DFT results

We ran HSE06 on C13H11NOS (P21) and found that its calculated smallest valence-to-conduction band separation at the same k-point is 4.45 eV and its calculated SOC-corrected band gap is 4.43 eV. When NaSbSeS (R3m) is calculated with HSE06, the calculated smallest valence-to-conduction band separation at the same k-point is 1.63 eV, the calculated SOC-corrected band gap is 1.26 eV and the calculated minimum direct band gap with spin-orbit coupling is 1.54 eV. We ran HSE06 on MgCr2Sb2(PO4)4 (P-1) and found that its calculated smallest valence-to-conduction band separation at the same k-point is 3.56 eV and its calculated SOC-corrected band gap is 3.47 eV. When rhombohedral Ba2AsI (No. 166) is calculated with r2SCAN+rVV10, the calculated smallest valence-to-conduction band separation at the same k-point is 1.39 eV and the calculated SOC-corrected band gap is 1.35 eV. When monoclinic CrOF (No. 11) is calculated with HSE06, the calculated smallest valence-to-conduction band separation at the same k-point is 3.52 eV. When orthorhombic Na2CuMgBr5 (No. 36) is calculated with HSE06, the calculated smallest valence-to-conduction band separation at the same k-point is 3.36 eV and the calculated SOC-corrected band gap is 3.35 eV. We ran HSE06 on trigonal Ba3Sc2MoO9 (No. 164) and found that its calculated smallest valence-to-conduction band separation at the same k-point is 3.26 eV and its calculated SOC-corrected band gap is 3.15 eV. We ran r²SCAN on tetragonal Li2CeNdO2Te2 (No. 99) (remark: 4f levels left out) and found that its calculated smallest valence-to-conduction band separation at the same k-point is 0.87 eV and its calculated SOC-corrected band gap is 0.73 eV. When rhombohedral SrIn2SnO6 (No. 148) is calculated with r²SCAN, the calculated smallest valence-to-conduction band separation at the same k-point is 2.97 eV and the calculated SOC-corrected band gap is 2.93 eV. We ran HSE06 on orthorhombic Sr3H5At (No. 63) and found that its calculated smallest valence-to-conduction band separation at the same k-point is 3.66 eV, its calculated SOC-corrected band gap is 3.19 eV and its calculated minimum direct band gap with spin-orbit coupling is 3.64 eV. When minyulite (KAl2(PO4)2F·4H2O) is calculated with HSE06, the calculated smallest valence-to-conduction band separation at the same k-point is 7.05 eV and the calculated SOC-corrected band gap is 7.05 eV. When C18H24N6NiS4 (C2) is calculated with HSE06, the calculated smallest valence-to-conduction band separation at the same k-point is 2.92 eV and the calculated SOC-corrected band gap is 2.84 eV. When orthorhombic SrMg2ZnF8 (No. 65) is calculated with HSE06, the calculated smallest valence-to-conduction band separation at the same k-point is 8.17 eV and the calculated SOC-corrected band gap is 7.98 eV. We ran HSE06 on monoclinic C16H8F6O2 (No. 14) and found that its calculated smallest valence-to-conduction band separation at the same k-point is 3.59 eV and its calculated SOC-corrected band gap is 3.10 eV. We ran r2SCAN+U on rhombohedral CsBe2VF8 (No. 148) and found that its calculated smallest valence-to-conduction band separation at the same k-point is 1.97 eV. We ran HSE06 on monoclinic HgMn4Cl8 (No. 12) and found that its calculated smallest valence-to-conduction band separation at the same k-point is 3.06 eV and its calculated SOC-corrected band gap is 2.84 eV. When monoclinic Tl2Ti2O5 (No. 12) is calculated with HSE06, the calculated smallest valence-to-conduction band separation at the same k-point is 3.34 eV, the calculated SOC-corrected band gap is 3.19 eV and the calculated minimum direct band gap with spin-orbit coupling is 3.21 eV. When triclinic C10H15LiO2S (No. 2) is calculated with r2SCAN+rVV10, the calculated smallest valence-to-conduction band separation at the same k-point is 4.20 eV. We ran HSE06 on BaCaTe4 (P4/nbm) and found that its calculated smallest valence-to-conduction band separation at the same k-point is 1.55 eV, its calculated SOC-corrected band gap is 0.79 eV and its calculated minimum direct band gap with spin-orbit coupling is 1.48 eV. When rhombohedral TlCeIn2I6 (No. 146) is calculated with HSE06, the calculated smallest valence-to-conduction band separation at the same k-point is 3.16 eV. When Na3Pm2AcS6 (C2/m) is calculated with HSE06 (remark: 4f levels left out), the calculated smallest valence-to-conduction band separation at the same k-point is 3.49 eV, the calculated SOC-corrected band gap is 3.20 eV and the calculated minimum direct band gap with spin-orbit coupling is 3.45 eV. When CuCr2O4 (I41/amd) is calculated with GW (G₀W₀@HSE06), the calculated smallest valence-to-conduction band separation at the same k-point is 2.78 eV, the calculated SOC-corrected band gap is 2.69 eV, the VBM splitting between the two spin channels is 1.13 eV, the abs(E_CBM↑ − E_CBM↓) is 1.40 eV, the quasiparticle renormalization factor Z at the VBM is 0.75 and the quasi-particle pole strength at the conduction band bottom is 0.69. When monoclinic CaScAlSiO6 (No. 5) is calculated with HSE06, the calculated smallest valence-to-conduction band separation at the same k-point is 6.75 eV and the calculated SOC-corrected band gap is 6.70 eV. We ran r2SCAN+rVV10 on triclinic C13H22B2N2Zn (No. 2) and found that its calculated smallest valence-to-conduction band separation at the same k-point is 4.30 eV.